wurtzite ZnO (P63mc), Ag on Zn's site next to In on Zn's site, charge +1, spin 1/2, about C1 symmetry, nucleus: Zn with 4 O at 1.95 to 1.99 Å, 3.05 Å from the atom with the most spin by DD-PBE0 on HSE06 geometries (remark: the sign means little, as η is near 1) → quadrupole coupling constant of ⁶⁷Zn -7.04 MHz